Calculated properties

PtHf6Mo11O48 in #8 by r2SCAN+rVV10 -> net spin moment 0.0 Bohr magnetons per atom
Ag24NbP7Se32 in #8 by r2SCANh -> net spin moment 0.0 Bohr magnetons per atom
Rh2AuSn4 in #166 by r2SCAN -> net spin moment 0.0 Bohr magnetons per atom
ScCu4Sn in #216 by PBEsol -> net spin moment 0.0 Bohr magnetons per atom
Rh3Cu2Sb in P-3m1 by r2SCAN -> net spin moment 0.0 Bohr magnetons per atom
Tb2Pd5Ge2 in C2/m by r2SCAN (remark: 4f moments left out) -> net spin moment 0.0 Bohr magnetons per atom
Pb7Ni8AlI8O48 in #1 by HSE06 (remark: the magnetic order is undecided) -> net spin moment 0.1 Bohr magnetons per atom
ScTiAs in P4/nmm by PBEsol -> net spin moment 0.0 Bohr magnetons per atom
SrB4S7 in #31 by r2SCAN -> net spin moment 0.0 Bohr magnetons per atom
Gd12Ta3NbO28 in #12 by r2SCAN (remark: the magnetic order is undecided) -> net spin moment 0.6 Bohr magnetons per atom
Ag2ZnGeTeS3 in Cm by r2SCAN+rVV10 -> net spin moment 0.0 Bohr magnetons per atom
Ir2Sn2Si in #194 by r2SCAN -> net spin moment 0.0 Bohr magnetons per atom
Ti2Rh5Al in #55 by r2SCAN -> net spin moment 0.0 Bohr magnetons per atom
Ag3GeO4 in #5 by r2SCAN -> net spin moment 0.1 Bohr magnetons per atom
CaGa2B2O7 in Cmcm by r2SCAN -> net spin moment 0.0 Bohr magnetons per atom
ScTiGe4 in #38 by r2SCAN -> net spin moment 0.0 Bohr magnetons per atom
Magnéli phase Ti7O13 by r2SCAN (remark: the magnetic order is undecided) -> net spin moment 0.1 Bohr magnetons per atom
Hf3Fe8Al in R3m by r2SCAN -> net spin moment 1.3 Bohr magnetons per atom
BaWO4-II by r2SCAN -> net spin moment 0.0 Bohr magnetons per atom
NaAl12 in I4/mmm by r2SCAN -> net spin moment 0.0 Bohr magnetons per atom
Cd3Zn2TeSe4 in #44 by r2SCAN+rVV10 -> net spin moment 0.0 Bohr magnetons per atom
KIn7Nb8F48 in R-3 by r2SCAN -> net spin moment 0.0 Bohr magnetons per atom
Cs2Li2P2Se6 in #12 by r2SCAN -> net spin moment 0.0 Bohr magnetons per atom
SrNi3 in #166 by PBEsol -> net spin moment 0.2 Bohr magnetons per atom